First-principles data

beta-silicon nitride, point defect Ge_N, charge +2, spin 1/2, on the N site with 3 Si at a mean 1.73 Å, about C1 symmetry, nucleus: N with 3 Si at 1.68 to 1.75 Å, 3.02 Å from the atom with the most spin | r²SCAN on HSE06 geometries (remark: this charge is never the stable one; in a test radical the isotropic part was over 25% off the all-electron value) | isotropic ¹⁴N hyperfine coupling a: 20.2 MHz | axial ¹⁴N hyperfine coupling b (A∥ = a + 2b): 5.30 MHz